We ran HSEsol on Ni$_3$Sn$_2$Sb (space group No. 63) and found that its DOS within ~0.4 eV of E$_F$ is 0.351 states/eV per atom.
When Mn2Pd3Au6 (space group C2/m) is calculated with DFT (r2SCAN), the DOS within ~0.4 eV of E$_F$ is 0.343 states/eV per atom, the spin polarisation near the Fermi level is -18.11 % and the maximum local spin moment is 4.362 μB.
We ran vdW-DF-cx on a sheet of NbSn3S8 and found that its DOS within ~0.4 eV of E$_F$ is 0.215 states/eV per atom.
We ran hybrid DFT (HSE06) on AuIn$_2$ (space group No. 140) (remark: doubtful) and found that its DOS within ~0.4 eV of E$_F$ is 0.287 states/eV per atom.
We ran DFT (r2SCAN) on a neutral Rh vacancy defect in Mg$_6$RhAg (space group No. 139) (calculated in a cell of 72 atoms) and found that its DOS within ~0.4 eV of E$_F$ is 0.334 states/eV per atom.
We ran DFT (PBEsol) on a neutral Co vacancy defect in MnCoPt$_6$ (space group No. 123) (calculated in a cell of 32 atoms) (remark: not the ground state) and found that its DOS within ~0.4 eV of E$_F$ is 1.092 states/eV per atom, its spin polarisation near the Fermi level is -13.35 % and its maximum local spin moment is 3.770 μB.
When Hf$_3$WO$_8$ (space group No. 3) is calculated with hybrid DFT (HSE06), the DOS within ~0.4 eV of E$_F$ is 0.128 states/eV per atom.
When CaPd$_4$In$_2$Sn (space group No. 166) is calculated with DFT (r2SCAN), the DOS within ~0.4 eV of E$_F$ is 0.330 states/eV per atom.
We ran hybrid DFT (HSE06) on Cu incorporated on the Zn sublattice (next to 2 Zn) in Sr$_3$Zn$_3$Ga (space group No. 2) (1 out of 12) and found that its DOS within ~0.4 eV of E$_F$ is 0.541 states/eV per atom.
When FeCoSi (space group No. 62) is calculated with rev-vdW-DF2, the DOS within ~0.4 eV of E$_F$ is 1.198 states/eV per atom, the spin polarisation near the Fermi level is -18.34 % and the maximum local spin moment is 0.683 μB.
When Au substituting for Ni (site 3 of 4) in Ni5Sb2 (space group P-1) (1 in 20) is calculated with DFT (LDA) (remark: doubtful: the cells may differ in a second way, such as a distortion that only some of them made, so their differences needn't come from the stated change), the DOS within ~0.4 eV of E$_F$ is 0.772 states/eV per atom.
When a neutral Ru-on-Pt antisite defect in RuPt$_2$ (space group No. 139) (calculated in a cell of 27 atoms) is calculated with hybrid DFT (HSE06), the DOS within ~0.4 eV of E$_F$ is 0.891 states/eV per atom.
When a neutral B interstitial in Pt7Ni (space group Fm-3m) (32-atom cell) is calculated with HISS (remark: doubtful: the cells may be in different spin or electronic states, so their differences needn't come from the stated change), the DOS within ~0.4 eV of E$_F$ is 0.485 states/eV per atom, the spin polarisation near the Fermi level is -32.73 %, the total magnetic moment per cell is 15.93 μB and the maximum local spin moment is 1.501 μB.
We ran hybrid DFT (HSE06) on Sn3Ge2Si (space group Pmm2) and found that its DOS within ~0.4 eV of E$_F$ is 0.052 states/eV per atom.
We ran r2SCAN+rVV10 on MnCuZn6 (space group P4/mmm) and found that its DOS within ~0.4 eV of E$_F$ is 0.282 states/eV per atom, its spin polarisation near the Fermi level is -30.28 % and its maximum local spin moment is 3.697 μB.
We ran DFT (PBEsol) on Ge$_2$Si$_5$C (space group No. 38) and found that its DOS within ~0.4 eV of E$_F$ is 0.122 states/eV per atom.
When ZrPt$_5$ (space group No. 10) is calculated with DFT (PBEsol), the DOS within ~0.4 eV of E$_F$ is 0.740 states/eV per atom.
When Sc$_2$NbZn (space group No. 123) is calculated with HISS (remark: doubtful: the average over energy may be far from the value at the Fermi level itself, and can even change the other way), the DOS within ~0.4 eV of E$_F$ is 0.567 states/eV per atom.
We ran hybrid DFT (HSE06) on neutral Ar in an interstitial position in Sr$_2$NbO$_4$ (space group No. 139) (calculated in a cell of 35 atoms) and found that its DOS within ~0.4 eV of E$_F$ is 0.291 states/eV per atom.
We ran r2SCAN+D3(BJ) on Bi incorporated on the Sc sublattice (site 2 of 2) in Sc$_6$SiSe$_3$S$_2$ (space group No. 12) (1 out of 18) and found that its DOS within ~0.4 eV of E$_F$ is 0.435 states/eV per atom.
When a neutral Mg vacancy defect (site 2 of 3) in SrMg$_6$Al$_2$ (space group No. 123) (calculated in a cell of 72 atoms) is calculated with hybrid DFT (HSE06), the DOS within ~0.4 eV of E$_F$ is 0.397 states/eV per atom.
We ran DFT (PBEsol) on Sr$_4$Hf$_2$Ti$_2$O$_{11}$ (space group No. 6) and found that its DOS within ~0.4 eV of E$_F$ is 0.275 states/eV per atom and its Sr$_4$Ti$_4$O$_{11}$–Sr$_4$Hf$_4$O$_{11}$ mixing energy (Pmm2 endmembers as reference) is 17.08 meV atom⁻¹.
When a neutral Ge interstitial in HfNiGe2 (space group P4/nmm) (32-atom cell) is calculated with N12, the DOS within ~0.4 eV of E$_F$ is 0.562 states/eV per atom.
We ran DFT (PBEsol) on a neutral Cu vacancy defect in CaMg$_8$Cu$_4$ (space group No. 12) (calculated in a cell of 26 atoms) and found that its DOS within ~0.4 eV of E$_F$ is 0.457 states/eV per atom.
We ran DFT (r2SCAN) on NbW$_2$S$_4$Te$_2$ (space group No. 1) and found that its DOS within ~0.4 eV of E$_F$ is 0.389 states/eV per atom.
We ran r2SCAN+D3(BJ) on Hf2ZrSnSe8 (space group P2/m) and found that its DOS within ~0.4 eV of E$_F$ is 0.167 states/eV per atom.
We ran DFT (r2SCAN) on Pd2P (space group P31m) and found that its DOS within ~0.4 eV of E$_F$ is 0.501 states/eV per atom.
We ran hybrid DFT (HSE06) on Ga substituting for In (site 2 of 2) in InBP2 (space group R3m) (1 in 8) and found that its DOS within ~0.4 eV of E$_F$ is 0.020 states/eV per atom.
When CuTi2Bi3 (space group P-4m2) is calculated with DFT (r2SCAN), the DOS within ~0.4 eV of E$_F$ is 0.729 states/eV per atom.
When Sb incorporated on the Pt sublattice in A15 V$_3$Pt (space group No. 223) (1 out of 8) is calculated with vdW-DF3-opt2, the DOS within ~0.4 eV of E$_F$ is 1.155 states/eV per atom.
We ran HSEsol on Cd incorporated on the Ga sublattice in InGaSn$_2$ (space group No. 123) (1 out of 8) (remark: doubtful: the cells may differ in a second way, such as a distortion that only some of them made, so their differences needn't come from the stated change) and found that its DOS within ~0.4 eV of E$_F$ is 0.413 states/eV per atom.
When Ta incorporated on the Nb sublattice in NbMo$_7$ (space group No. 166) (1 out of 4) is calculated with r2SCAN+SOC, the DOS within ~0.4 eV of E$_F$ is 0.507 states/eV per atom.